Simulation summary

[Boltzmann transport at a constant relaxation time (r2SCAN's bands fitted to HSE06's, with spin-orbit coupling)] H4Li2Mg in #55: power factor S²σ at optimal electron doping at 600 K for a relaxation time of 10 fs = 16.2 μW/(cm K²), peak thermoelectric power factor (PF) for electrons along the most favorable axis at 600 K with a constant relaxation time of 10 fs = 21.4 μW/(cm K²), power factor S²σ at optimal hole doping at 600 K for a relaxation time of 10 fs = 50.9 μW/(cm K²), doping-optimized p-type power factor along the most favorable axis at 600 K for a 10 fs scattering time = 82.5 μW/(cm K²), electron conductivity effective mass at n = 10²¹ cm⁻³ and 600 K = 0.60 m_e, n-type Seebeck coefficient S (CRTA, n = 10²¹ cm⁻³, T = 600 K) = -62 μV/K
[hybrid DFT (HSE06)] InO6TaTi in #7: calculated energy band gap = 4.88 eV
[phonons alone in PBEsol, at 300 K] Mg2Pt in #140: electron mean free path at 300 K = 22.8 nm
[hybrid DFT (HSE06)] Tl3(SeO3)F in R3m: calculated energy band gap = 3.02 eV
[PBEsol, from the optical spectrum] CaLuPd2 in #225, wavelength: 633, thickness: 10: intraband plasma frequency = 6.15 eV
[DFT (r2SCAN)] boron oxide in #63: mass density = 2.32 g/cc, cohesive energy of the solid = 6.69 eV per atom [experiment: B2O3 (amorphous): density = 1.844 g/cm³ (291 to 298 K); B2O3 (phase not stated): cohesive energy = 6.467 eV per atom (heats of formation)]
[r2SCAN+rVV10] BrGaI3Na in #14: mass density = 4.12 g/cc, E_hull (compound itself excluded from the hull) = 4 meV atom⁻¹, cohesive energy of the solid = 2.63 eV per atom
[r2SCAN+rVV10] IrNaS2 in #164 (remark: without LO-TO splitting): highest-frequency Γ mode without LO–TO splitting = 349 cm^-1
[DFT (r2SCAN)] Rb2NiTe2 in Immm: mean atomic volume = 34.0 Å³ per atom
[DFT (r2SCAN)] NiBi6Br in Cm: net transport spin polarization along the majority-spin direction = 0.0 %, ωp,max/ωp,mid = 4.2
[PBEsol+DMFT at 600 K with a fixed double counting] MAX-phase chromium aluminum carbide, double counting: fixed, kelvin: 600: magnetic-ion character at the poorer band edge in DMFT, set to 0 if gapless or if a wide band determines the gap = 0.0 %
[r2SCAN+rVV10] KAlTe2 in I4/mcm: mass density = 4.21 g/cc, E_hull (compound itself excluded from the hull) = -84 meV atom⁻¹, cohesive energy of the solid = 3.37 eV per atom
[DFT (r2SCAN)] AlCoO8V2 in #12, no spin: calculated smallest valence-to-conduction band separation at the same k-point = 0.80 eV
[r2SCAN+rVV10] Ba2ZnBi2 in Ibam: formation energy per atom = -0.94 eV per atom
[hybrid DFT (HSE06)] F4Li2Zn in #12: calculated smallest valence-to-conduction band separation at the same k-point = 7.57 eV
[hybrid DFT (HSE06)] ClCsHg in #129: calculated smallest valence-to-conduction band separation at the same k-point = 4.35 eV, mass density = 3.59 g/cc
[hybrid DFT (HSE06)] NaBiSe2 in Fdd2: calculated smallest valence-to-conduction band separation at the same k-point = 1.47 eV
[DFT (r2SCAN)] LiLuN2Zn in #156: magnetic moment = 0.00 μ_B/atom
[DFT (r2SCAN)] PPtRb in #198: electrical resistivity of a square nanowire 8 nm wide at 300 K (r2SCAN) = 71.3 μΩ cm
[DFT (r2SCAN)] lithium indium diphosphate in #4: mean atomic volume = 12.6 Å³ per atom
[DFT (r2SCAN)] CdPt2Sr2 in #71: solar absorptivity of a planar surface = 47 %, plasmonic quality factor −ε1/ε2 at 633 nm = 0.06, reflectance R at λ = 633 nm = 42 %, light transmittance τv of a layer of thickness 10 nm under daylight illumination = 38 %, difference in reflectivity between polarization directions at a wavelength of 633 nm = 28 points, intermediate principal plasma energy normalized to the largest = 0.98
[r2SCAN+rVV10] KZr2Te6 in Immm: calculated energy band gap = 0.00 eV
[DFT (r2SCAN)] AlGaSb2 in #115: formation energy per atom = -0.24 eV per atom
[DFT (r2SCAN)] Ge4Ir4Ra3 in #217: formation energy per atom = -0.43 eV per atom
[DFT (r2SCAN)] AsBLi2O4 in #9: mass density = 2.42 g/cc, cohesive energy of the solid = 5.06 eV per atom
[r2SCAN+rVV10] O12P2PbSiSn4 in #9: mass density = 4.98 g/cc, cohesive energy of the solid = 5.22 eV per atom
[r2SCAN, from the optical spectrum] LuMgPdPt in #216: intraband plasma frequency = 6.46 eV
[DFT (r2SCAN)] Na2LiCu3N2 in C2/m: pressure coefficient of the highest zone-center phonon frequency = 19.89 cm⁻¹ per GPa, −∂ln ω/∂ln V of the highest-frequency phonon at Γ = 1.52, pressure derivative of the highest Raman-active phonon frequency = 9.81 cm⁻¹ per GPa, lowest mode Grüneisen parameter among Γ-point phonons above 50 cm⁻¹ = -0.39, bulk modulus K under hydrostatic loading = 60 GPa, maximum phonon frequency ω_max at the Gamma point (no NAC) = 784 cm^-1
[DFT (r2SCAN)] Li2SrTl3 in P6/mmm: formation energy per atom = -0.29 eV per atom
[DFT-PBEsol] InLi2Mg2 in #166: modulus of rigidity = 24 GPa, Young modulus = 59 GPa
[time-dependent LDA] molybdenum triboride in #166: energy of the dominant peak in the electron energy-loss spectrum from time-dependent DFT = 24.5 eV
[r2SCAN+rVV10] LiLuTe2 in #166: magnetic moment = 0.00 μ_B/atom